| Formula | Symmetry | Case | Theory | Remark | Formation energy [eV] |
|---|---|---|---|---|---|
| CaMg5La2 | C2/m, no. 12 | neutral vacant La site (Va_La), 32-atom supercell, elemental reference states | r²SCAN | - | 1.9 |
| Ca2HgBr6 | C2/m, no. 12 | neutral Hg self-interstitial (Hg_i), 27-atom supercell, elemental reference states | r2SCAN+D3(BJ) | - | 0.9 |
| ordered W0.75Mo0.25 | Fm-3m, no. 225 | neutral vacant W site (Va_W) (next to 8 W), supercell of 32 atoms, under molybdenum-rich conditions | PET-OMat-S (machine-learned potential) | - | 3.4 |
| YScSe2 | P-3m1, no. 164 | neutral Sc-on-Se antisite (Sc_Se), 36-atom supercell, elemental reference states | PET-OMAD-S (machine-learned potential) | - | 6.3 |
| MnFe8Pt2Pd | Pm, no. 6 | neutral vacant Fe site (Va_Fe) (site 1 of 5), 24-atom supercell, elemental reference states | PBEsol | not the ground state | 1.5 |
| SnZrGe2O7 | C2 | neutral O vacancy (site 3 of 4), 33-atom cell, from the pure elements | PBEsol | - | 3.7 |
| Ga2SSe2 | Cm, no. 8 | neutral vacant S site (Va_S), 30-atom supercell, elemental reference states | MS0 | doubtful: it includes the strain energy of another functional's geometry | 3.1 |
| BaSr3Zr4O12 | Pm, no. 6 | neutral vacant Sr site (Va_Sr) (site 1 of 3), 40-atom supercell, elemental reference states | MACE-MPA-0 (machine-learned potential) | - | 7.2 |